Co3 Fe1 Pd1 (P1), ordered variant in P1; r2SCAN meta-GGA; electronic density of states near the Fermi level (within about 0.4 eV): 0.823 states/eV per atom; spin polarisation of the electronic states near the Fermi level: -69.56 %; max. atomic spin moment m_s: 2.939 μB